2H-MoSe2 (P63/mmc), Gd on Mo's site / DFT-HSE06 / nearest-neighbor Gd-Se distance (charge state -3): 2.71 Å / off-centre displacement of the Gd atom at charge -3: 0.01 Å